Simulation summary

crystal	case	theory	atomic spin population (Voronoi partitioning) [electrons]	spin-up minus spin-down s occupation in the atom's PAW sphere [electrons]	p-projected spin magnetization within the atom's PAW sphere [electrons]	d-orbital spin population in the atom's PAW sphere [electrons]
Si-I	Fe(i) defect, charge +1, spin 3/2, about C3v symmetry, nucleus: Si with 4 Si at 2.33 to 2.39 Å and 1 Fe at 2.47 Å, 2.47 Å from the atom with the most spin	hybrid DFT (HSE06)	0.011	-0.002	0.003	0.003